Calculated properties

When GdZnGa [P6̄m2] is calculated with DFT (PBE), the volume is 20.9 Å³/atom.

When Hf₃Pt₁₅Cu₂ [P4mm] is calculated with DFT (PBE), the volume is 15.8 Å³/atom.